We ran DFT (PBEsol) on CsK2InCl6 [R3] (+2% biaxial strain in the (0001) plane) and found that its calculated band gap is 3.77 eV.

We ran DFT (PBEsol) on TiRu2Ni [P4/mmm, #123] and found that its calculated band gap is 0.00 eV.